Simulation summary

DFT-PBE run on Ba1 Br1 P1 Yb1 [R3m] finished: enthalpy of formation = -1.59 eV per atom
PBE0@PBE run on Cd1 O3 Sn2 [C2/m] finished: calculated energy band gap = 2.50 eV
DFT-PBE run on Mg1 Se2 Zn1, (11-20) slab, around 10 angstroms thick, outermost selenium swapped out for oxygen finished: E_vac − E_CBM = 3.61 eV
DFT-PBE run on matlockite-type SrFBr finished: mean atomic volume = 22.9 Å³ per atom